[r2SCAN] additional silver atom in the amorphous SiO2 matrix, charge 0, mean over cells (remark: not checked against measurements; a learned potential made the glass): E_m (10 Å, from lowest-energy site) = 0.72 eV
[scalar-relativistic r²SCAN] isolated neutral Cr–Re atom pair, lowest electronic state found, spin-unrestricted: N_α − N_β at R = 0.7 Å = 1, N_α − N_β at R = 0.8 Å = 1, N_α − N_β at R = 0.9 Å = 1, N_α − N_β at R = 1 Å = 1, N_α − N_β at R = 1.1 Å = 1, N_α − N_β at R = 1.2 Å = 1
[LAK on r²SCAN geometries] am-InGaZnO4, In atom (bonded to 6 O at 2.12 to 2.28 Å), defect-free, quenched sample 5 (remark: such values missed their lab check, which had only other elements; a learned potential made the glass): nuclear quadrupole interaction constant C_Q(¹¹⁵In) = 144 MHz
[ωB97M-V//r²SCAN+rVV10] a-SiO2 slab with 4.1 surface OH per nm², reaction [C2H5O]* + MoO2Cl2 → Cl* + [C2H5O]MoO2Cl at a full inhibitor layer of ethanol (bound by EtOH + OH* → C2H5O* + H2O; 3.4 per nm²), less one molecule per cell,, 1.45 nm² cell (remark: not checked against measurements; one patch of a glass that a learned potential made; the slab has a lower form): energy of the transition state with respect to the separated reactants = 0.41 eV, activation energy E_a referenced to the adsorbed state = 1.12 eV, ΔE, separated reactants → adsorbed products = -0.01 eV, E(separated products) − E(separated reactants) = 0.48 eV
[harmonic transition-state theory on r²SCAN+rVV10//rev-vdW-DF2] reaction Ru(C6H6)(chd)* → Ru(C6H6)* + chd* on Ru(0001) precovered with 1.3 chd per nm², 1.59 nm² cell, chd: 1,3-cyclohexadiene (remark: the same calculation in rev-vdW-DF2 missed its lab check on clean surfaces' barriers; the search may have missed a lower arrangement of the layer; only an estimate, as no saddle converged; may be too fast, as any rise to the separated fragments isn't counted): log10 of the forward rate constant in s⁻¹ at 200 °C = -24.6, log10 of the forward rate constant in s⁻¹ at 300 °C = -17.8, log10 of the forward rate constant in s⁻¹ at 400 °C = -13.0, log₁₀ of the reaction probability per gas-surface collision at 300 °C, without blocking by the layer = -22.1
[CCSD(T)//ωB97X-D3(BJ)] MoH5 + H⁺ + 2e⁻ channel in the electron ionization of gas-phase MoH6 (remark: not checked against measurements): 0 K thermochemical threshold energy = 16.22 eV
[r²SCAN with HSE06 band edges] GeSi3 [P-4m2, No. 115], Re_Si, an ordered alloy, on the 1c site with 4 Si neighbours at a mean 2.36 Å (remark: this method missed its lab check on levels): ZPL of the conduction-band-to-defect transition (initial charge state 0) = 0.60 eV, relaxation energy for electron capture in charge state 0 = 0.08 eV, emission FWHM at room temperature for electron capture in charge state 0 = 0.15 eV
[PBEsol (partly with r²SCAN force constants) + T-matrix and Boltzmann transport] Si, Al_i, charge +1, no free-carrier scattering, 1e20 defects/cm³ (remark: the same calculation in r2SCAN missed its lab check on dopants that give free carriers; from a small supercell, whose images affect the defect strongly): lattice thermal conductivity κ_L at room temperature with the defect modeled as a massless force-constant perturbation = 102 W m-1 K-1
[HSE06] β-Si3N4 [P63/m], P on Si's site next to a vacancy of N, charge -3, spin 1/2, on the N site with 3 Si at a mean 1.74 Å, about Cs symmetry, nucleus: P with 2 Si at 2.16 Å, part of the defect and with the most spin (remark: its atoms moved far from the named sites; the isotropic part lacks core polarization): ³¹P principal hyperfine coupling constant (smallest in magnitude) = 894 MHz, ³¹P principal hyperfine coupling constant (intermediate in magnitude) = 901 MHz, ³¹P principal hyperfine coupling constant (largest in magnitude) = 1486 MHz
[r²SCAN+rVV10] clean W(110), reaction [C5H7O2]* + HfI4 → I* + [C5H7O2]HfI3* at a full inhibitor layer of acetylacetone (enol) (bound by Hacac → C5H7O2* + ½ H2; 2.7 per nm²), 1.48 nm² cell (remark: not checked against measurements): energy of the transition state with respect to the separated reactants = 0.91 eV, activation energy E_a referenced to the adsorbed state = 1.48 eV, ΔE, separated reactants → adsorbed products = -0.25 eV
[r²SCAN+rVV10//rev-vdW-DF2] the reaction Mo(C2H5)F* → Mo(C2H5)* + F* on Mo(110) (remark: this method puts whole depositions too far uphill): reaction energy E_rxn, non-interacting separate adsorbates = 0.50 eV
[PBEsol] zincblende SiGe, F_i, an ordered alloy, in the lowest form on its migration path (remark: not checked against measurements): P_min (q = -1, E_F at VBM), lowest principal value of the elastic dipole tensor P_ij (P > 0 for expansion) = 1.4 eV, intermediate principal value of the force dipole tensor (elastic dipole, positive for dilation of the crystal) in the -1 charge state, E_F at the valence band top = 3.5 eV, largest elastic dipole eigenvalue at charge -1, Fermi energy at the valence-band maximum (positive if the lattice expands) = 3.5 eV